Crystal, Symmetry, System, Method, Remark, Result
O6 Sn2 Ti1 Zr1, "Amm2, no. 38", -, RPBE, doubtful, directionally averaged hole effective mass (harmonic mean) 0.637 m₀
Au2 Bi1 Sb1 Se4, "Cc, no. 9", -, PBE+D4, -, directionally averaged hole effective mass (harmonic mean) 1.522 m₀
Cd6 S2 Se3 Te1, "P31m, no. 157", -, TASK, -, directionally averaged hole effective mass (harmonic mean) 0.390 m₀
GaAl6P7, R3m, -, DFT-PBEsol, -, directionally averaged hole effective mass (harmonic mean) 0.416 m₀
As3SbSeTe5, Cm, -, DFT-PBE, doubtful: the gap is so narrow that the bands may be inverted, directionally averaged hole effective mass (harmonic mean) 0.352 m₀
Hf8 O13, "R-3, no. 148", -, AM05, doubtful, directionally averaged hole effective mass (harmonic mean) 0.702 m₀
C5 Si3 Ti2, "R3m, no. 160", "+3% biaxial strain in (0001), no Poisson relaxation", DFT-PBE, doubtful, directionally averaged hole effective mass (harmonic mean) 1.732 m₀
Al1 N3 Sc1 Y1, "P3m1, no. 156", -, DFT-PBEsol, doubtful: the gap is so narrow that the bands may be inverted, directionally averaged hole effective mass (harmonic mean) 0.423 m₀
ordered Sn0.5Ge0.5O, "Cmc2_1, no. 36", -, DFT (LDA), -, directionally averaged hole effective mass (harmonic mean) 0.893 m₀
Bi1 K1 O2, "R-3m, no. 166", -, DFT-r2SCAN, -, directionally averaged hole effective mass (harmonic mean) 2.373 m₀; Voigt–Reuss–Hill shear modulus 40.70 GPa; VRH Young's modulus 103.7 GPa; elastic constant C11 150.0 GPa; elastic constant C12 52.72 GPa
beta-trisilicon tetranitride, -, (11-20) in-plane biaxial strain of +1%, DFT (LDA), -, directionally averaged hole effective mass (harmonic mean) 0.971 m₀
Mg6S5Se, P3m1, -, PBEsol+D3, -, directionally averaged hole effective mass (harmonic mean) 0.713 m₀
Cd1 S2 Se2 Zn3, "Cmm2, no. 35", (100) in-plane biaxial strain of +2.4%, PBEsol+D3, -, "directionally averaged hole effective mass (harmonic mean) 0.291 m₀; ΔE vs. the undeformed cell 9.320 meV/atom; average in-plane normal stress (+ tensile, − compressive) 2.807 GPa"
CaMgGe, F-43m, -, PBE+D3, -, directionally averaged hole effective mass (harmonic mean) 1.013 m₀; Voigt–Reuss–Hill shear modulus 28.07 GPa; VRH Young's modulus 68.17 GPa; elastic constant C11 91.62 GPa; elastic constant C12 13.80 GPa
LuYIn2O6, P3m1, at 9 GPa, DFT-r2SCAN, doubtful, directionally averaged hole effective mass (harmonic mean) 0.988 m₀
GaAl2As3, P3m1, -, WC, -, directionally averaged hole effective mass (harmonic mean) 0.151 m₀